DFT results

- Y2O3 at Δμ(O) = −4.5 eV with an atom missing from a fourfold-coordinated site adjacent to magnesium: VASP (PBEsol, Makov-Payne) relaxation energy of the first added electron 0.866 eV, optical ionisation energy of the first captured electron 2.24 eV, Eb 1.39 eV
- fourfold vacancy beside Sc in polar HfO2 at Δμ(O) = −2.6 eV: VASP (HSE06 single points, Freysoldt) relaxation energy of the first added electron 1.29 eV, optical ionisation energy of the first captured electron 3.56 eV